DFT results

We ran G₀W₀@HSE06 on Cs2Ga2Sb2O7 [#164] (start: HSE06) and found that its min. Eg^dir (G0W0, HSE06 start) is 6.24 eV and its difference between the lowest direct and fundamental band gaps (E_dir − Eg) from G₀W₀ on top of HSE06 is 0.08 eV.
When SiSe [C2/m] (start: HSE06) is calculated with G₀W₀@HSE06, the min. Eg^dir (G0W0, HSE06 start) is 1.32 eV and the difference between the lowest direct and fundamental band gaps (E_dir − Eg) from G₀W₀ on top of HSE06 is 0.33 eV.
When Ba2Cu2ZrS5 [#12] (start: HSE06) is calculated with G₀W₀@HSE06, the min. Eg^dir (G0W0, HSE06 start) is 1.15 eV and the difference between the lowest direct and fundamental band gaps (E_dir − Eg) from G₀W₀ on top of HSE06 is 0.23 eV.